Simulation summary

PET-OMAD-S (machine-learned potential) gives neutral nitrogen in an interstitial position in hexagonal Al3 Au1 Rh2 Zr3 [P-62m] (27-atom cell, from the pure elements) a ΔEf of -1.0 eV. AM05 gives cubic Cr4 Cu1 Te8 [F-43m] a DOS near EF (about ±0.4 eV) of 0.473 states/eV per atom, a degree of spin polarisation around EF of 39.28 % and a highest spin moment of any atom of 2.941 μ_B. LDA predicts that As substituting for Ge in Co3Ga2Ge [Cmmm] (1 in 4) has a DOS near EF (about ±0.4 eV) of 0.684 states/eV per atom, a degree of spin polarisation around EF of 2.58 %, a net μ_spin per cell of 5.693 μ_B and a highest spin moment of any atom of 0.497 μ_B. r2SCAN gives the neutral cadmium vacancy (site 2 of 3) in orthorhombic As4 Cd5 Rb2 [Cmcm] (44-atom cell) a calculated highest occupied to lowest unoccupied eigenvalue gap of 0.000 eV. HSEsol gives tetragonal C3 Hf1 Ti2 [I4/mmm] a DOS near EF (about ±0.2 eV) of 0.095 states/eV per atom. HISS predicts that the (11-20) surface of KMnVF6 [P312] (5.5 Å film) has a CBM depth below vacuum of 1.8 eV. PBEsol+U+SOC predicts that a film with its surfaces parallel to the (10-10) planes of Cd2 Pr1 (about 9 Å thick, with Li for the outermost Cd) has a DOS near EF (about ±0.2 eV) of 0.637 states/eV per atom, a highest spin moment of any atom of 2.030 μ_B and a largest single-atom μ_orb (magnitude) of 1.106 μ_B. HSE06 predicts that a neutral As-on-Al antisite (next to 2 As and 2 P) in In4Al4P3As5 [Cm] (32-atom cell, from the pure elements) (remark: doubtful: it includes the strain energy of another functional's geometry) has a ΔEf of 2.8 eV. r2SCAN predicts that a mercury-for-gallium substitution in rhombohedral Al5 Ga1 Sb6 [R3] (1 in 4) has a length of lattice vector a of 7.545 Å, a c-axis length of 21.57 Å, a mean dopant–neighbour distance over the 4 closest atoms of 2.777 Å and a volume change per atom of 0.599 %. BEEF-vdW predicts that the neutral gallium vacancy in cubic Ga1 Mg1 Pd2 [Fm-3m] (32-atom cell, from the pure elements) has a ΔEf of 1.9 eV. r²SCAN+D3(BJ) predicts that the neutral selenium vacancy (next to 3 Hf) in monoclinic Hf2 Se6 Sn1 [C2/m] (27-atom cell) has a mean outward relaxation of the nearest neighbours around the defect of 0.334 Å and a maximum change in position of a host atom of 0.446 Å. PBEsol gives the (010) facet of orthorhombic strontium trisulfide [Aea2] (4.0 Å film) an E_vac − E_VBM of 4.8 eV. PBEsol+SOC predicts that a film with its surfaces parallel to the (010) planes of lead(IV) sulfide (about 10 Å thick, with Mn for the outermost Pb) has a workfunction of 4.9 eV. r2SCAN predicts that a (110) film of MgYPt2 (about 7 Å thick, with Cd for the outermost Mg) has a DOS near EF (about ±0.2 eV) of 0.255 states/eV per atom. r2SCAN gives a free-standing 2D crystal of monoclinic F6 Mo1 Zn1 [C2/m] (1 layer) a CBM depth below vacuum of 6.0 eV. SevenNet-l3i5 (machine-learned potential) predicts that monoclinic Co2 Ge7 Hf4 Ni2 Si1 [Cm] has a transverse wave speed cT in a polycrystalline solid of 1.420 km/s and a Debye temperature (elastic) of 191.7 K.